DFT results

Crystal & Space group & Method & Calculated band gap [eV] \\
\hline
F$_6$K$_2$NiPd & R32 & r2SCAN+U & 2.31 \\
Mn(HCO$_3$)$_2$ & C2/c & r2SCAN+U+rVV10 & 5.15 \\
Mo2Ni3Ir3 & P-6m2 & DFT-r2SCAN & 0.00 \\
CmF3 & P63/mmc & DFT-r2SCAN & 4.55 \\